In-Ga-Zn oxide (amorphous, 1:3:2 metal atomic ratio), O atom (neighbours Ga at 1.79 Å (which has 4 O), Zn at 1.87 Å (5 O), In at 2.12 Å (4 O); 3.97 Å from the defect) at an O vacancy holding one H (charge -1; as H on metal; the missing O was bonded to 1 In and 3 Ga; nearest metals Ga at 1.8 Å, Ga at 2.2 Å, In at 2.2 Å, Ga at 2.4 Å and Ga at 3.0 Å)
functional: r²SCAN
remark: such values missed their lab check; a learned potential made the glass; metals trap two of the electrons, and in HSE06 such forms are almost never as stable as charge +1; includes a lasting rearrangement of the glass
C_Q (e²qQ/h) of ¹⁷O: 4.25 MHz
asymmetry parameter η of the electric field gradient tensor: 0.28

amorphous InGaZnO4 of low density (5.24 g/cm³), O atom (bonded to 1 In, 1 Ga and 1 Zn; 2.95 Å from the defect) at an O vacancy holding two H (charge 0; as two H on metals; the missing O was bonded to 2 Ga and 1 Zn; nearest metals Ga at 1.9 Å, Zn at 2.1 Å, Ga at 2.2 Å, In at 3.4 Å and Ga at 3.7 Å)
functional: HSE06 on r²SCAN geometries
remark: such values missed their lab check; a learned potential made the glass
C_Q (e²qQ/h) of ¹⁷O: 5.75 MHz

In-Ga-Zn oxide (amorphous, 1:1:2 metal atomic ratio), O atom (bonded to 2 Ga and 1 Zn; to 1 In, 2 Ga and 1 Zn without the defect; 2.57 Å from the defect) at interstitial H (charge +1; as a hydroxyl; nearest metals Zn at 2.3 Å, Zn at 2.6 Å, Zn at 2.6 Å, In at 2.7 Å and In at 2.8 Å)
functional: HSE06 on r²SCAN geometries
remark: such values missed their lab check; a learned potential made the glass
C_Q (e²qQ/h) of ¹⁷O: 4.55 MHz

In-Ga-Zn oxide (amorphous, 2:2:1 metal atomic ratio), O atom (bonded to 3 Ga at 1.91 to 1.97 Å), melt-quench model no. 5, without defects
functional: LAK on r²SCAN geometries
remark: such values missed their lab check; a learned potential made the glass
C_Q (e²qQ/h) of ¹⁷O: 4.56 MHz

In-Ga-Zn oxide (amorphous, 2:1:1 metal atomic ratio), O atom (bonded to 4 In; 2.63 Å from the defect) at an O vacancy (charge 0; the missing O was bonded to 3 In; nearest metals In at 1.7 Å, In at 1.9 Å, In at 2.3 Å, In at 3.1 Å and Ga at 3.3 Å)
functional: LAK on r²SCAN geometries
remark: such values missed their lab check; a learned potential made the glass
C_Q (e²qQ/h) of ¹⁷O: 2.93 MHz

In-Ga-Zn oxide (amorphous, 1:4:1 metal atomic ratio), O atom (bonded to 3 Ga; to 1 In and 3 Ga without the defect; 3.04 Å from the defect) at interstitial H (charge +1; as a hydroxyl; nearest metals Ga at 2.4 Å, Ga at 2.6 Å, In at 2.6 Å, Ga at 2.8 Å and Ga at 2.9 Å)
functional: r²SCAN
remark: such values missed their lab check; a learned potential made the glass; includes a lasting rearrangement of the glass
C_Q (e²qQ/h) of ¹⁷O: 6.06 MHz
asymmetry parameter η of the electric field gradient tensor: 0.65

amorphous indium zinc oxide with an atomic In:Zn ratio of 1:5, O atom (bonded to 1 In and 3 Zn; 3.90 Å from the defect) at an O vacancy (charge +2; the missing O was bonded to 3 In; nearest metals In at 2.1 Å, In at 2.3 Å, In at 2.9 Å, Zn at 2.9 Å and Zn at 3.1 Å)
functional: LAK on r²SCAN geometries
remark: such values missed their lab check; a learned potential made the glass; includes a lasting rearrangement of the glass
C_Q (e²qQ/h) of ¹⁷O: 2.58 MHz

In-Ga-Zn oxide (amorphous, 3:1:2 metal atomic ratio), O atom (bonded to 2 In and 2 Zn at 1.97 to 2.21 Å), melt-quench model no. 4, without defects
functional: r²SCAN with semicore states
remark: such values missed their lab check; a learned potential made the glass
C_Q (e²qQ/h) of ¹⁷O: -1.98 MHz

amorphous Ga-Zn oxide (Ga:Zn = 1:1), O atom (bonded to 2 Ga and 1 Zn; 2.73 Å from the defect) at interstitial H (charge +1; as a hydroxyl; nearest metals Ga at 2.3 Å, Zn at 2.3 Å, Ga at 2.4 Å, Ga at 2.6 Å and Zn at 2.8 Å)
functional: LAK on r²SCAN geometries
remark: such values missed their lab check; a learned potential made the glass
C_Q (e²qQ/h) of ¹⁷O: 4.40 MHz

amorphous indium gallium oxide with an atomic In:Ga ratio of 3:1, O atom (bonded to 4 In; 3.47 Å from the defect) at an O vacancy (charge +2; the missing O was bonded to 2 In and 1 Ga; nearest metals In at 2.4 Å, In at 2.5 Å, Ga at 3.0 Å, In at 3.2 Å and Ga at 3.4 Å)
functional: HSE06 on r²SCAN geometries
remark: such values missed their lab check; a learned potential made the glass
C_Q (e²qQ/h) of ¹⁷O: 3.76 MHz

amorphous indium zinc oxide with an atomic In:Zn ratio of 1:2, O atom (bonded to 4 Zn; to 2 In and 3 Zn without the defect; 3.82 Å from the defect) at an O vacancy holding one H (charge +1; as H on metal; the missing O was bonded to 4 In; nearest metals In at 1.9 Å, In at 2.2 Å, In at 2.5 Å, Zn at 2.9 Å and In at 2.9 Å)
functional: r²SCAN
remark: such values missed their lab check; a learned potential made the glass
C_Q (e²qQ/h) of ¹⁷O: 2.20 MHz
asymmetry parameter η of the electric field gradient tensor: 0.73

amorphous indium zinc oxide with an atomic In:Zn ratio of 1:3, O atom (bonded to 1 In and 3 Zn; 2.91 Å from the defect) at an O vacancy holding two H (charge 0; as two H on metals; the missing O was bonded to 2 In and 2 Zn; nearest metals Zn at 1.9 Å, Zn at 2.3 Å, In at 2.4 Å, In at 2.6 Å and Zn at 2.7 Å)
functional: HSE06 on r²SCAN geometries
remark: such values missed their lab check; a learned potential made the glass; includes a lasting rearrangement of the glass; the sign means little, as η is near 1
C_Q (e²qQ/h) of ¹⁷O: 2.13 MHz

In-Ga-Zn oxide (amorphous, 5:1:6 metal atomic ratio), O atom (bonded to 1 In and 3 Zn; 2.78 Å from the defect) at an O vacancy holding two H (charge 0; as two H on metals; the missing O was bonded to 3 In; nearest metals In at 2.0 Å, In at 2.4 Å, In at 2.5 Å, In at 2.6 Å and In at 3.1 Å)
functional: r²SCAN
remark: such values missed their lab check; a learned potential made the glass; includes a lasting rearrangement of the glass
C_Q (e²qQ/h) of ¹⁷O: -1.97 MHz
asymmetry parameter η of the electric field gradient tensor: 0.62

In-Ga-Zn oxide (amorphous, 1:3:6 metal atomic ratio), O atom (bonded to 1 Ga and 2 Zn; to 1 Ga and 3 Zn without the defect; 2.86 Å from the defect) at an O vacancy holding one H (charge -1; as H on metal; the missing O was bonded to 2 Ga and 2 Zn; nearest metals Ga at 1.3 Å, Zn at 1.8 Å, Zn at 2.0 Å, Zn at 3.1 Å and Ga at 3.6 Å)
functional: HSE06 on r²SCAN geometries
remark: such values missed their lab check; a learned potential made the glass; metals trap two of the electrons, and in HSE06 such forms are almost never as stable as charge +1; includes a lasting rearrangement of the glass
C_Q (e²qQ/h) of ¹⁷O: 4.58 MHz

amorphous indium gallium oxide with an atomic In:Ga ratio of 1:1, O atom (of a hydroxyl; neighbours Ga at 1.88 Å (which has 4 O), Ga at 2.12 Å (5 O), In at 2.39 Å (6 O); H at 0.999 Å; 1.0 Å from the defect) at interstitial H (charge +1; as a hydroxyl; nearest metals Ga at 2.3 Å, Ga at 2.3 Å, Ga at 2.5 Å, Ga at 2.9 Å and In at 3.2 Å)
functional: HSE06 on r²SCAN geometries
remark: such values missed their lab check; a learned potential made the glass; the sign means little, as η is near 1
C_Q (e²qQ/h) of ¹⁷O: -5.03 MHz
asymmetry parameter η of the electric field gradient tensor: 0.90

In-Ga-Zn oxide (amorphous, 1:2:1 metal atomic ratio), O atom (bonded to 1 In and 2 Ga; 3.86 Å from the defect) at interstitial H (charge +1; as a hydroxyl; nearest metals In at 2.7 Å, Ga at 2.9 Å, In at 2.9 Å, Ga at 3.2 Å and Ga at 3.3 Å)
functional: LAK on r²SCAN geometries
remark: such values missed their lab check; a learned potential made the glass; includes a lasting rearrangement of the glass
C_Q (e²qQ/h) of ¹⁷O: 4.59 MHz

amorphous In-Zn oxide (In:Zn = 5:1), O atom (bonded to 3 In; 3.55 Å from the defect) at an O vacancy holding two H (charge +2; as one H on metal and a hydroxyl; the missing O was bonded to 4 In and 1 Zn; nearest metals Zn at 2.0 Å, In at 2.3 Å, In at 2.6 Å, In at 2.7 Å and In at 2.8 Å)
functional: r²SCAN
remark: such values missed their lab check; a learned potential made the glass
C_Q (e²qQ/h) of ¹⁷O: 5.69 MHz
asymmetry parameter η of the electric field gradient tensor: 0.55

amorphous In-Ga-Zn oxide (In:Ga:Zn = 4:2:3), O atom (bonded to 2 In and 2 Zn; 3.31 Å from the defect) at an O vacancy (charge +2; the missing O was bonded to 2 In, 1 Ga and 1 Zn; nearest metals Zn at 2.0 Å, In at 2.3 Å, In at 2.4 Å, Ga at 2.5 Å and Ga at 2.7 Å)
functional: HSE06 on r²SCAN geometries
remark: such values missed their lab check; a learned potential made the glass
C_Q (e²qQ/h) of ¹⁷O: 3.93 MHz